Calculated properties

r²SCAN+rVV10 run on Cs2SnI2Br4 in I4/mmm finished: shortest Sn–Br distance = 2.64 Å, shortest Sn–I distance = 2.84 Å, shortest Cs–Br distance = 3.90 Å
r2SCAN meta-GGA run on orthorhombic ScHfNi₂Ga₄ in Amm2 finished: shortest Ni–Ga distance = 2.42 Å, shortest Hf–Ni distance = 2.66 Å, shortest Sc–Ni distance = 2.66 Å
r2SCAN meta-GGA run on orthorhombic K₂SnO₂ in P2₁2₁2₁ finished: shortest Sn–O distance = 2.00 Å, shortest K–O distance = 2.66 Å
r2SCAN meta-GGA run on triclinic Ag₃PuCl₂F₆ in P-1 finished: shortest Pu–F distance = 2.14 Å, shortest Ag–F distance = 2.34 Å, shortest Ag–Cl distance = 2.47 Å
r2SCAN meta-GGA run on orthorhombic TaNbZn in Cmme finished: Zn–Zn nearest-neighbor distance = 2.62 Å, Nb–Nb nearest-neighbor distance = 2.78 Å, Ta–Ta nearest-neighbor distance = 2.78 Å
r²SCAN+U+rVV10 run on BaFeCl4 in I4122 finished: shortest Fe–Cl distance = 2.31 Å, shortest Ba–Cl distance = 3.10 Å
r2SCAN meta-GGA run on tetragonal ordered MgHf₀.₅Zr₀.₅Rh₂ in P4/mmm finished: shortest Hf–Rh distance = 2.74 Å, shortest Mg–Rh distance = 2.74 Å, shortest Zr–Rh distance = 2.76 Å
r²SCAN+rVV10 run on monoclinic BaCa₂MgCl₈ in P2/m finished: shortest Mg–Cl distance = 2.49 Å, shortest Ca–Cl distance = 2.72 Å, shortest Ba–Cl distance = 2.99 Å
r²SCAN+rVV10 run on triclinic C₁₇H₁₇ClO₄ in P-1 finished: shortest H–O distance = 1.00 Å, shortest C–H distance = 1.08 Å, shortest C–O distance = 1.24 Å, C–C nearest-neighbor distance = 1.38 Å, shortest C–Cl distance = 1.75 Å
r2SCAN meta-GGA run on tetragonal BaGa₂Sn₂ in I4/mmm finished: Ga–Ga nearest-neighbor distance = 2.54 Å, shortest Ga–Sn distance = 2.87 Å, shortest Ba–Sn distance = 3.65 Å
r2SCAN meta-GGA run on monoclinic BaW₂O₄(PO₄)₂ in P2₁/c finished: shortest P–O distance = 1.53 Å, shortest W–O distance = 1.72 Å, shortest Ba–O distance = 2.65 Å
r²SCAN+rVV10 run on monoclinic C₁₂H₈O₄Pb in C2/c finished: shortest H–C distance = 1.08 Å, shortest C–O distance = 1.26 Å, C–C nearest-neighbor distance = 1.35 Å, shortest Pb–O distance = 2.46 Å